Formula & Space group & System & Method & Remark & Half the trace of the surface stress tensor (tensile positive) [N/m] \\
\hline
TaSn2 & Fddd & (010) surface, ending in Sn over Ta2Sn2 & r2SCAN & - & 1.0 \\
yttrium nickel silicide YNi$_{2}$Si & Pnma & (010)-oriented surface, top layer Ni, then YSi & r2SCAN & - & 0.9 \\
trigonal Ge$_{2}$Sb$_{2}$Te$_{5}$(10$\bar{1}$0) & - & top layer a half-occupied layer of Ge$_{2}$Te, then SbTe$_{2}$ & r2SCAN+rVV10 & - & 1.1 \\
orthorhombic permanganate of potash(001) slab & Pnma & O-terminated, with O and K beneath & r2SCAN & - & 0.3 \\
ErPS & Pnma & (100) surface, ending in P over ErS & r2SCAN & 4f levels left out & 1.0 \\
LaIrIn4 & Cmcm & (112) surface, ending in In over Ir & r2SCAN & - & 1.3 \\
TaSiAs(001) & P4/nmm & top layer As, then Ta & r2SCAN & - & 2.5 \\
strontium rhodium arsenide SrRh$_{5}$As$_{2}$ & Immm & (011)-oriented surface, top layer a half-occupied layer of Sr, then Rh & r2SCAN & - & 1.9 \\
KNa$_{2}$P$_{3}$O$_{9}$(100) & P$\bar{1}$ & top layer O, then KO$_{2}$ & r2SCAN & - & 0.6 \\
Y$_{6}$C$_{2}$PSe$_{3}$(20$\bar{1}$) & C2/m & top layer a half-occupied layer of Se, then 2 Y & r2SCAN & - & -0.5 \\
silver molybdenum fluoride AgMoF$_{6}$ & P$\bar{1}$ & (1$\bar{1}$1)-oriented surface, top layer F, then 2 F & r2SCAN+U & - & 0.2 \\
nickel nitride Ni$_{8}$N & Fm$\bar{3}$m & (111)-oriented surface, top layer a half-occupied layer of N, then 4 Ni & r2SCAN & - & 3.2 \\
nickel titanium sulfide NiTi$_{2}$S$_{4}$ & C2/m & (20$\bar{1}$)-oriented surface, top layer S, then Ti & r2SCAN & - & 0.9 \\
Ba$_{2}$CaSi$_{2}$O$_{6}$(0001) & R$\bar{3}$m & top layer Si, then Ba & r2SCAN & - & -0.2 \\
Ta3ZnN & Cmcm & (130) surface, ending in Zn over Ta & r2SCAN & - & 2.9 \\
intermetallic CaPtSn(001) & Pnma & top layer Ca, then Pt & r2SCAN & - & 1.0 \\
V$_{2}$P$_{5}$O$_{16}$(001) & P2/c & top layer O, then PO & r2SCAN & - & 0.8 \\
intermetallic YCu$_{2}$(001) & Imma & top layer 2 Cu, then Y & r2SCAN & - & 0.6 \\
intermetallic Ho$_{6}$Ni$_{2}$Sn(101) & Immm & top layer a half-occupied layer of Sn, then HoNi & r2SCAN & - & -0.1 \\
copper hafnium telluride Cu$_{2}$HfTe$_{3}$ & C2/m & (20$\bar{1}$)-oriented surface, top layer Te, then Te and Hf & r2SCAN & - & 0.4 \\
intermetallic CrMnIr$_{2}$(111) & P4/mmm & top layer CrMnIr$_{2}$, then CrMnIr$_{2}$ & r2SCAN & - & 1.4 \\
intermetallic Co$_{2}$Al$_{9}$(010) & P2$_{1}$/c & top layer Al, then Al & r2SCAN & - & 0.8 \\
palladium antimonide Pd$_{4}$Sb & I4/m & (101)-oriented surface, top layer Pd, then Pd and Sb & r2SCAN & - & 1.6 \\
Fe2NdSi2(103) & I4/mmm, tetragonal & Fe termination above Si & r2SCAN & - & 0.5 \\
Hg$_{4}$TeS$_{3}$(110) & Pmn2$_{1}$ & top layer Te, then Hg & r2SCAN+rVV10 & - & 0.4 \\
Sr$_{2}$Ge$_{3}$O$_{8}$(100) & C2/m & top layer Sr, then O & r2SCAN & - & -0.1 \\
intermetallic Sc$_{4}$RuPt$_{3}$(001) & P4/mmm & top layer a half-occupied layer of Pt, then Sc, Pt, Sc and Ru & r2SCAN & - & 1.8 \\
barium lanthanum zinc oxide BaLa$_{2}$ZnO$_{5}$ & I4/mcm & (112)-oriented surface, top layer a half-occupied layer of Zn$_{2}$O$_{2}$, then O & r2SCAN & - & 0.7 \\
vanadium sulfide V$_{3}$S$_{4}$ & P6$_{3}$/m & (11$\bar{2}$0)-oriented surface, top layer a half-occupied layer of S, then V & r2SCAN & - & 1.4 \\
Pt2TbSi(100) & Pnma, orthorhombic & Tb termination above Si & r2SCAN & - & 1.9 \\
hafnium niobium carbide HfNb$_{2}$C$_{2}$ & Immm & (011)-oriented surface, top layer Nb, then C & r2SCAN & - & 2.5 \\
Li4TaO5 & I4/m & (110) surface, ending in Li over O & r2SCAN & - & 1.0 \\